Simulation summary

V_O near the SiO2/Si(001) interface, 3.1 Å into the amorphous SiO2 from interface 2, at a site bonded to 2 Si by HISS (remark: one site in one model; one charge is only metastable; the carrier is trapped on other atoms nearby; its rebonding leaves an atom further out short of a bond; the defect moves or rebonds away from this site; not converged with the cell's size; the same calculation in HSE06 missed its lab check) => thermodynamic transition level ε(+2/+1) relative to the Si valence band maximum -0.41 eV